When defect complex of an oxygen vacancy and an added fluorine atom near the a-HfO2/a-In3GaZn2O8 heterointerface (0.8 Å into the amorphous HfO2 from interface 1) is calculated with r2SCAN (remark: one site in one model; shallow levels aren't counted), the stable charge across the gap of amorphous In3GaZn2O8 is 1 e. We ran r2SCAN on oxygen vacancy near the a-Al2O3/a-In3GaZn2O8 interface (6.7 Å into the amorphous In3GaZn2O8 from interface 2, at a site bonded to 4 In) (remark: one site in one model; shallow levels aren't counted; the defect moves or rebonds away from this site; a lower structure may be missing) and found that its stable charge across the gap of amorphous In3GaZn2O8 is 2 e.